DFT results

r2SCAN+rVV10 predicts that a free-standing (111) film of 5 cation layers cut from cubic (fluorite, Fm-3m) CeO2 (with 3 HCl taken up on each face per 51 Å² cell) (remark: not checked against measurements) has a mean bond length of Cl bound to 1 cation (at the surface) of 2.66 Å, a mean Bader charge of Cl bound to 1 cation (at the surface) of -0.63 e, a mean bond length of Cl bound to 2 cations (at the surface) of 2.97 Å, a mean Bader charge of Cl bound to 2 cations (at the surface) of -0.65 e, a mean bond length of Cl bound to 3 cations (at the surface) of 2.90 Å and a mean Bader charge of Cl bound to 3 cations (at the surface) of -0.65 e.
r2SCAN+rVV10 predicts that an isolated slab with 8 metal-atom layers built from bulk P21/c Hf₀.₅Zr₀.₅O₂ in the (110) orientation (Hf and Zr ordered in alternating planes, 1 × (O → 2 Cl) per face per 38 Å² surface cell) (remark: not checked against measurements) has a mean bond length of Cl bound to 1 cation (at the face with the lower vacuum level) of 2.36 Å, a mean Bader charge of Cl bound to 1 cation (at the face with the lower vacuum level) of -0.65 e, a mean bond length of Cl bound to 2 cations (at the face with the lower vacuum level) of 2.62 Å, a mean Bader charge of Cl bound to 2 cations (at the face with the lower vacuum level) of -0.69 e, a mean bond length of O bound to 3 cations (at the face with the lower vacuum level) of 2.09 Å and a mean Bader charge of O bound to 3 cations (at the face with the lower vacuum level) of -1.29 e.